First-principles data

compound, symmetry, system, theory, computed smallest valence-to-conduction band gap at the same k-point [eV]
ordered Lu2Si1.5Ge0.5O7, Pm, -, DFT (LDA), 4.391
ordered Ga0.6Al0.4As0.6P0.4, Cm, +2.25% [001]/[010] shear strain, AM05, 1.270